Simulation summary

With r2SCAN meta-GGA, we obtain for LaHf2NbN4 (R-3m) a bulk modulus B of 232 GPa.
With r2SCAN meta-GGA, we obtain for ZrIr (P2₁/m) a magnetic moment of 0.00 μ_B/atom.
Calculations on a RhTi₃Se₆(21̄1̄2) slab (P3̄1m) with r2SCAN meta-GGA (remark: on (2−1−12), next to Rh) yield a dissociation barrier of adsorbed H₂ (r2SCAN) of 0.04 eV, an energy of the H₂ dissociation transition state with the r2SCAN functional of -0.40 eV and a dissociative chemisorption energy of H₂ with fragments on neighbouring sites at the r²SCAN level of -0.68 eV.
With r2SCAN meta-GGA, we obtain for La₂CuSiI (P6₃/mmc) a cell volume per atom of 26.9 A^3/atom.
With r2SCAN+rVV10, we obtain for KNbTe₂ (P6₃/mmc) a cell volume per atom of 27.9 A^3/atom.
With r2SCAN+rVV10, we obtain for KNaSr2Ir6Si6 (P4mm) an enthalpy of formation of -0.77 eV/atom.
Calculations on a HgZnSbI(001) slab (Pmma) with r2SCAN+rVV10 yield a surface energy σ of 0.17 J/m².
With r2SCAN meta-GGA, we obtain for Li₂Ti₂Ge₂O₉ (P3̄c1) a rigidity modulus of 56 GPa and an elastic modulus of 146 GPa.
With r2SCAN meta-GGA, we obtain for CaCu3Zn3N (I4/mmm) a calculated band gap Eg of 0.00 eV.
Calculations on Nd₂IrCu (P2₁/m) with r2SCAN meta-GGA (remark: 4f moments left out) yield a magnetic moment of 0.00 μ_B/atom.
With r2SCAN meta-GGA, we obtain for HfZr3Fe6Al2 (Cm) a magnetic moment of 0.88 μ_B/atom.
With r2SCAN meta-GGA, we obtain for Cu₂Au₄Al₃ (Imm2) a bulk modulus B of 146 GPa.
With r2SCAN meta-GGA, we obtain for Ti₃Ga₂Al (P4/mmm) a bulk modulus B of 126 GPa.
Calculations on Ni₂In₃ (P3̄m1) with r2SCAN meta-GGA yield a rigidity modulus of 55 GPa and an elastic modulus of 142 GPa.
With r2SCAN+rVV10, we obtain for BaAg2SiS4 (I222) an enthalpy of formation of -1.07 eV/atom.
Calculations on LiReAl₂ (P4/mmm) with r2SCAN meta-GGA yield a magnetic moment of 0.00 μ_B/atom.